DFT-HSE06 predicts that zirconium incorporated on the iron sublattice in a sheet of FeCl3 (1-in-8 replacement) has a calculated gap between filled and empty levels of 0.635 eV, a net spin moment of the cell of 5.996 μB and a largest spin moment on one atom of 4.095 μB.

SCAN gives 3R-MoS2 [R3m] an electron effective mass of 0.61 electron masses. When MoS2 (P63/mmc) is measured, the electron mass is 0.85 m_e (approximate, electron-doped surface layer, density of order 1e13 cm-2, ARPES).

DFT-PBEsol predicts that PdPtSi2 [P21/m] has a volume of 14.7 Å³ per atom.

DFT-PBEsol predicts that a neutral Pd-on-Au antisite in Pd2Au [Immm] (27-atom cell) has a mean outward shift of the defect site's first shell of neighbours of -0.013 Å and a largest shift of a host atom of 0.015 Å.

DFT-r2SCAN predicts that silicon incorporated on the phosphorus sublattice (site 3 of 6) in Ga5BP6 [P3m1] (1-in-18 replacement) has a substitution energy of 1.89 eV.

vdW-DF-C09 predicts that MoWS2Te2 [Pm] has a density of states within about 0.4 eV of the Fermi level of 0.308 states/eV per atom.

DFT-PBEsol gives a 3R-CaSi2(11-20) slab (film 7.6 angstroms in thickness) a density of states within about 0.2 eV of the Fermi level of 0.559 states/eV per atom.

DFT (LDA) gives a free-standing 2D crystal of PbF4 [I4/mmm] (3L) an electron affinity of 9.12 eV.

PET-OMat-S (machine-learned potential) predicts that gamma-AgI has a shear modulus (Hill average) of 5.27 GPa, a Young's modulus (Hill average) of 14.81 GPa, an elastic constant C11 of 29.62 GPa, an elastic constant C12 of 24.58 GPa and an elastic constant C44 of 8.58 GPa. Experimentally, AgI (wurtzite, P63mc) has a shear modulus of 4.39 GPa (298 K, Hill average of measured single-crystal constants, ultrasonic pulse). Experimentally, AgI (β, P63mc) has a Young's modulus of 12 GPa.

r2SCANh+D4 predicts that a neutral P vacancy (next to 1 Al and 3 In) in In4AlP3As2 [Cm] (30-atom cell) (remark: doubtful: the step to a band edge, which was taken from another method's bands, may not hold here) has a calculated gap between filled and empty levels of 0.000 eV.

DFT-r2SCAN gives nitrogen incorporated on the oxygen sublattice in a sheet of Tl2O (25% N-doped) a net spin moment of the cell of 1 μB and a largest spin moment on one atom of 0.646 μB.

DFT (LDA) gives PbTaSeS [P31m] a density of 9.446 g/cm³, a mean distance to the nearest neighbour of 2.582 Å, a lattice constant a of 5.792 Å, a lattice constant c of 9.061 Å, a mean distance from Se to its 3 nearest neighbours of 2.570 Å and a mean distance from S to its 3 nearest neighbours of 2.444 Å.